First-principles data

MgCd2Zn3Se6 (magnesium cadmium zinc selenide) (space group P31m) by DFT-LDA -> volume 23.9 Å³/atom
CSi3 (space group P3m1), -1.2% [0001] uniaxial strain by GFN1-xTB (tight binding) -> volume 16.2 Å³/atom
InAl2As2P (space group P3m1) by GFN1-xTB (tight binding) -> volume 23.0 Å³/atom
Pd2Ni2GeSi3 (space group Pm), +1.5% equibiaxial strain in (001) by DFT (PBEsol) -> volume 13.7 Å³/atom